Q: What does r2SCAN+rVV10 give for BaEuHgTe3 [Cmcm]?
A: The number of electrons in occupied 5p states per Ba atom is 6.0, the centre of gravity of the occupied Ba 5p states with respect to the Fermi energy is -14.57 eV, the number of electrons in occupied 5d states per Eu atom is 1.5, the number of electrons in occupied 4f states per Eu atom is 6.9, the centre of gravity of the occupied Eu 4f states with respect to the Fermi energy is -0.19 eV and the number of electrons in occupied 5d states per Hg atom is 9.9.